Computed values

| crystal | symmetry | functional | result |
|---|---|---|---|
| Cs4P2PtS8 | P-1, #2 | r2SCAN+rVV10 | bulk modulus divided by modulus of rigidity 1.87; speed of longitudinal sound waves 2.65 km/s; shear sound velocity 1.48 km/s; Debye velocity 1.65 km/s; Debye temp. 158 K; κL,min 0.32 W/mK |
| potassium yttrium vanadium chloride (KYVCl6) | P-31c, #163 | HSE | maximum magnitude of the atomic-sphere moment μ(V) 2.51 μ_B |
| lead vanadium tungsten oxide (PbVWO6) | C2, #5 | r2SCAN+U | CBM effective mass 5.00 m0 |
| lithium chromium tin oxide (Li2Cr2SnO6) | Cmce, #64 | r2SCAN+U | nearest-neighbour Cr–O distance 1.98 Å; nearest-neighbour Li–O distance 2.00 Å; nearest-neighbour Sn–O distance 2.03 Å |